Calculated properties

Within ωB97M-V/SMD//B3LYP-D4, the intermediate in the aqueous oxidation of the Si-H bond of Si(OSiH3)(SiH3)(OH)-H (a cluster model of silicon with oxygen) by HO2⁻ (3 further explicit waters, etchant at 1 mol/L, multistep oxidation; at this point: adduct) is found to have a Si-H Wiberg bond order (bond to the leaving group) of 0.82, an IAO partial charge of the central Si of 1.23 e and a partial charge on the leaving hydrogen from intrinsic atomic orbital analysis of -0.23 e.
A substitutional potassium impurity at the molybdenum site in molybdenite (MoS2) (#194) (in the growth that favours it most, with chemical potentials relative to the elements of -2.29 eV for K and -2.79 eV for Mo) was studied in r²SCAN+rVV10 with HSE06 band edges (remark: not converged with the cell's size; not checked against measurements), where its charge-state 0 formation energy (EF at the VB maximum) equals 6.87 eV and its charge-state -1 formation energy (EF at the VB maximum) equals 7.24 eV.
RuCl2(CO)2(ads) → RuCl2(CO)(ads) + CO(ads) on RuAl(100) with Al termination was studied in RPBE//rev-vdW-DF2 (remark: this method puts whole depositions too far uphill), where its surface reaction energy ΔE, each adsorbate in its own cell equals 0.53 eV.
Within transition-state theory on rev-vdW-DF2 with r²SCAN+rVV10's prefactor, Cu_1 on bare monoclinic HfO2(-111) (remark: the same calculation in r2SCAN+rVV10 missed its lab check on barriers) is found to have a per-path rate constant for hopping in the lowest-barrier direction at 25 °C of 1900 s⁻¹, a per-path rate constant for hopping in the lowest-barrier direction at 100 °C of 150000 s⁻¹, a per-path rate constant for hopping in the lowest-barrier direction at 250 °C of 2.3e+07 s⁻¹ and a per-path rate constant for hopping in the lowest-barrier direction at 400 °C of 3.8e+08 s⁻¹.
Within r²SCAN molecular dynamics, the silicon recoil atom in SiC (#186) (4H polytype, on one of the polytype's inequivalent sites, bonded to 4 C, 192-atom cell at 0 K, kicked along [1 -0.01 -0.99 -0.23], 4° from pointing at a bonded neighbour, on a line that passes 0.1 Å from the C atom 1.9 Å ahead, one trajectory after a recoil of 20.6 eV) is found to have a final number of carbon vacancies (V_C) of 1, a final number of silicon vacancies (V_Si) of 0.00, a number of surviving interstitials, off-site atoms and antisites of 2, a number of replacement atoms (excluding antisites) of 0.00 and a final PKA displacement of 0.2 Å.
Within detailed balance with unit sticking on optB88-vdW//rev-vdW-DF2, HF(ads) on IrAl(110) with Al/Ir termination (remark: the same calculation in rev-vdW-DF2 missed its lab check on binding energies) is found to have a log10 of the desorption rate constant in s⁻¹ at 200 °C of 11.7, a log10 of the desorption rate constant in s⁻¹ at 300 °C of 12.2 and a log10 of the desorption rate constant in s⁻¹ at 400 °C of 12.5.
C on O's site next to interstitial Cu in α-quartz SiO2 (P3221) (charge -1, C1 symmetry) was studied in PBEsol at r²SCAN's lattice, where its average distance between the defect C atom and 3 neighboring Si atoms equals 1.752 Å.
Within LAK ΔSCF on r²SCAN geometries, a Zn atom (with a share of the trapped electrons; neighbours O at 1.87, 1.91 and 2.28 Å; nearest metal Ga at 2.51 Å; 1.9 Å from the defect) at an O vacancy holding one H (charge -1; as H on metal; the missing O was bonded to 2 Ga and 2 Zn; nearest metals Ga at 1.5 Å, Ga at 1.6 Å, Zn at 1.9 Å, Zn at 2.4 Å and Zn at 2.9 Å) in amorphous Ga-Zn-O with Ga:Zn = 1:1 (remark: not checked against measurements; a learned potential made the glass; metals trap two of the electrons, and in HSE06 such forms are almost never as stable as charge +1; without the cell's charged background, about 0.2 eV higher per unit of positive charge) is found to have a Zn 2p core-level binding energy shift relative to the Zn average in the defect-free film of -0.24 eV.
The removal of one surface atom as SiF(g) on initially bare Si0.5Ge0.5(100), with buckled dimers (p(2×2)), after adsorbing 1.6 HF per nm² (1.23 nm² cell) was studied in r²SCAN+rVV10 (remark: not checked against measurements; an upper bound; one random arrangement of the alloy), where its removal energy of the most easily removed site found, with surface species providing any ligands equals 4.87 eV.
[VOCl2(H2O)3] in aqueous solution (distorted octahedral, doublet) was studied in B3LYP-D4/C-PCM with no outer waters, where its highest harmonic frequency equals 3832 1/cm.
tetragonal (P42/nmc) Hf0.5Zr0.5O2 with Be on 9.38% of the cation sites and compensating vacancies on 4.69% of the O sites (stress-free, one quasi-random Zr15Hf14Be3O61 cell) was studied in r²SCAN+rVV10, where its O effective coordination number equals 3.0 and its mean bond length around O equals 2.062 Å.
oxygen vacancy in amorphous indium–gallium–zinc oxide (In:Ga:Zn atomic ratio 1:2:1) (Fermi level at the conduction band minimum, against ½O2) was studied in HSE06 (relaxed in HSE06) (remark: a learned potential made the glass; not checked against measurements), where its sample-to-sample standard deviation of the lowest-energy-site formation energy, charge state +2 equals 0.28 eV and its sample-to-sample standard deviation of the lowest-energy-site formation energy, charge state 0 equals 0.18 eV.
the reaction AlHF* → AlH* + F* on Rh(111) was studied in rev-vdW-DF2 (remark: this method puts whole depositions too far uphill; a bond is so stretched that an adsorbate may be little more than its pieces), where its surface reaction energy ΔE, each adsorbate in its own cell equals 2.23 eV.
Within r2SCAN meta-GGA, an O atom (bonded to 2 In and 1 Ga; 2.63 Å from the defect) at interstitial H (charge -1; as H on metal; nearest metals Ga at 1.6 Å, In at 2.5 Å, In at 2.7 Å, Ga at 3.2 Å and Ga at 3.3 Å) in amorphous In-Ga-Zn-O (In:Ga:Zn = 3:2:1) (remark: such values missed their lab check; a learned potential made the glass; usually not the lowest form at this charge; includes a lasting rearrangement of the glass) is found to have an oxygen-17 quadrupolar coupling C_Q of 6.53 MHz and an EFG asymmetry parameter η of 0.30.
Within r²SCAN+rVV10, polar o-ZrO2 with 6.25% of the cations replaced by Sc and 1.56% of the O sites left vacant as compensation ((001) film at -1% biaxial strain, one quasi-random Zr30Sc2O63 cell, single domain, axis 1 the long one and 3 along the polarization as counted from fluorite) (remark: not checked against measurements) is found to have an elastic tensor component C11 of 399 GPa, an elastic tensor component C22 of 386 GPa, an elastic tensor component C33 of 395 GPa, an elastic tensor component C23 of 137 GPa, an elastic tensor component C13 of 125 GPa and an elastic tensor component C12 of 172 GPa.
adsorbed WF6 on W(110) was studied in r²SCAN+rVV10//rev-vdW-DF2 (remark: the same calculation in rev-vdW-DF2 missed its lab check; an adsorbed state has a lower form, perhaps behind a barrier; some starts fell apart, so it may be short-lived), where its adsorption energy (negative values indicate binding) equals -1.62 eV and its formation energy relative to W(s), HF(g) and H2(g) equals -4.55 eV.
CF3CF2CFCF2CF2CF3⁻ formation by electron attachment to gas-phase C6F14 with loss of a neutral fluorine atom (parent molecule: perfluorohexane) was studied in PBE0-D3(BJ)//ωB97X-D3(BJ) (remark: not checked against measurements), where its Eth (thermochemical, 0 K) equals 1.97 eV.
Within HISS + transition-state theory with r²SCAN prefactors, an O vacancy with one H inside, in amorphous GaZnO (cation ratio Ga:Zn = 1:2) (mean over sites) (remark: a learned potential made the glass; not checked against measurements) is found to have a log10(rate/s⁻¹) at T = 100 °C, metal-bound H hopping to another metal by the lowest-barrier path, charge +1 of -13.2, a log10(rate/s⁻¹) at T = 250 °C, metal-bound H hopping to another metal by the lowest-barrier path, charge +1 of -5.5 and a log10(rate/s⁻¹) at T = 400 °C, metal-bound H hopping to another metal by the lowest-barrier path, charge +1 of -1.3.
Within ωB97X-D3(BJ), gaseous TiMeCl⁺ (doublet, cation of: chloro(methyl)titanium) is found to have a Ti Hirshfeld charge of 1.01 e, a methyl ligand charge (Hirshfeld) of 0.04 e, a Cl Hirshfeld charge of -0.05 e, a Hirshfeld spin density on Ti of 1.02, a CH3 spin population (Hirshfeld) of -0.03 and a Hirshfeld spin density on Cl of 0.00.
a shorted SrVO3(001)/KNbO3(001)/SrVO3(001) MFM stack (tetragonal P4mm ferroelectric, SrO electrode termination) (17 cation planes thick, ending in NbO2, cubic perovskite SrVO3 strained to fit the film, abrupt single-domain model, at the interface that the polarization points away from) was studied in r²SCAN+rVV10 (remark: not checked against measurements), where its surface density of contacts between the film's Nb and the electrode's Sr equals 25.4 per nm², its smallest interatomic separation between film-side Nb and electrode-side Sr equals 3.51 Å, its interatomic distance averaged over Nb(film)···Sr(electrode) contacts equals 3.51 Å, its surface density of contacts between the film's K and the electrode's Sr equals 6.3 per nm², its smallest interatomic separation between film-side K and electrode-side Sr equals 4.10 Å and its interatomic distance averaged over K(film)···Sr(electrode) contacts equals 4.10 Å.
a lone Au adatom on H/Si(111) with every first-layer Si atom bearing one H (including any reaction with the surface) was studied in HSE06+D3(BJ)//r²SCAN+rVV10 (remark: the same calculation in r2SCAN+rVV10 missed its lab check; it reacts with the surface, and a lower structure may well be missing), where its Eb = E_slab + E_atom − E_slab+atom equals 0.90 eV.
Within r2SCAN meta-GGA, an O atom (bonded to 2 In, 1 Ga and 1 Zn; 2.99 Å from the defect) at interstitial H (charge -1; as H on metal; nearest metals Zn at 1.5 Å, In at 2.0 Å, In at 3.3 Å, Zn at 3.6 Å and In at 3.7 Å) in amorphous In-Ga-Zn-O (In:Ga:Zn = 1:1:2) (remark: not checked against measurements; a learned potential made the glass; usually not the lowest form at this charge; includes a lasting rearrangement of the glass; without the cell's charged background, about 0.2 eV higher per unit of positive charge; with the core hole its sign may differ) is found to have an initial-state ΔBE(O 1s) vs. the O mean in the defect-free film of -0.09 eV and an initial-state ΔBE(O 1s) vs. the same atom without the defect of -0.16 eV.
An oxygen–oxygen defect pair (O_i–O_i) in β-Ga2O3 (#12) (charge -1, spin 1/2, about Ci symmetry, nucleus: Ga with 6 O at 1.93 to 2.13 Å, 2.6 Å from the atom with the most spin, mean of 2 alike) was studied in HSE06 hybrid DFT (remark: this charge is never the stable one; the isotropic part lacks core polarization), where its ⁶⁹Ga principal hyperfine coupling constant (smallest in magnitude) equals -2.74 MHz, its ⁶⁹Ga A-tensor eigenvalue of intermediate magnitude equals -5.11 MHz and its principal value of A(⁶⁹Ga) with the greatest magnitude equals -5.59 MHz.
Within optB88-vdW//rev-vdW-DF2, *CH2CHCCH2 → *CH2CHCCH + *H over Ir(211) (remark: not checked against measurements) is found to have a surface reaction energy ΔE, each adsorbate in its own cell of -0.32 eV.
Within RPBE-D3//r²SCAN+rVV10, MgCp2 adsorbed on amorphous Si3N4 with 4.3 NH2 and 4.3 NH per nm² (coverage 0.86 per nm², intact) (remark: not checked against measurements; partly dissociated, with a bond stretched by over 18%; one small patch, and a learned potential made the glass; the surface is metastable, as it has a lower form) is found to have an E_ads (negative for stable adsorption) of -1.46 eV.
The zinc interstitial in WO3 (#14) was studied in HSE06 hybrid DFT, where its Zn–O nearest-neighbour bond length for charge +2 equals 2.06 Å and its Zn–O nearest-neighbour bond length for charge +1 equals 2.05 Å.
A Ga atom (neighbours O at 1.82, 1.83, 1.84 and 1.86 Å; nearest metal Zn at 2.91 Å; 2.6 Å from the defect) at interstitial H (charge 0; as H on metal; nearest metals Zn at 1.7 Å, In at 2.3 Å, Zn at 2.5 Å, Ga at 2.6 Å and Ga at 3.2 Å) in amorphous In-Ga-Zn oxide (In:Ga:Zn = 1:3:6) was studied in r2SCAN meta-GGA (remark: a learned potential made the glass; the structure isn't a minimum in HSE06; this form is never the stable one in HSE06), where its s-like net spin within the atom's PAW radius equals -0.001 electrons, its p spin population ρp inside the atom's PAW sphere equals -0.002 electrons and its nd↑ − nd↓ in the atom's PAW sphere equals 0.000 electrons.
A substitutional arsenic impurity at the cadmium site in hawleyite (CdS) was studied in HSE06 hybrid DFT, where its As–S nearest-neighbour bond length for charge +3 equals 2.22 Å, its displacement of As from the lattice site in charge state +3 equals 0.02 Å, its As–S nearest-neighbour bond length for charge +1 equals 2.39 Å and its displacement of As from the lattice site in charge state +1 equals 0.10 Å.
the gas-phase dissociative ionization e⁻ + ZnEt2(NMe3) → ZnEt(NMe3) + C2H5⁺ + 2 e⁻ was studied in ωB97M-V//ωB97X-D3(BJ) (remark: not checked against measurements), where its Eth (thermochemical, 0 K) equals 10.91 eV.
the gas-phase dissociative electron attachment e⁻ + Ru(chd) → Ru⁻ + chd (chd: 1,3-cyclohexadiene) was studied in r²SCAN-D4//ωB97X-D3(BJ) (remark: not checked against measurements; an atom's spin-orbit lowering may be too small), where its Eth (thermochemical, 0 K) equals 1.61 eV.
Within r2SCAN meta-GGA, an extra Ga atom in amorphous WN (relaxed from the largest voids, mean over sites) (remark: not checked against measurements; a learned potential made the glass; the glass settled further at some sites) is found to have a heat of solution relative to bulk Ga of 0.74 eV.
Within LAK ΔSCF on r²SCAN geometries, a Zn atom (neighbours O at 1.91, 2.09 and 2.09 Å; H at 1.60 Å; nearest metal Ga at 2.82 Å; 1.6 Å from the defect) at an O vacancy holding one H (charge -1; as H on metal; the missing O was bonded to 2 In and 1 Zn; nearest metals In at 1.8 Å, In at 1.8 Å, Zn at 2.0 Å, Ga at 3.0 Å and Ga at 3.4 Å) in a-InGaZnO4 cooled at a rate of 3 × 10¹² K/s (remark: not checked against measurements; a learned potential made the glass; metals trap two of the electrons, and in HSE06 such forms are almost never as stable as charge +1; without the cell's charged background, about 0.2 eV higher per unit of positive charge) is found to have a Zn 2p core-level binding energy shift relative to the Zn average in the defect-free film of 0.29 eV.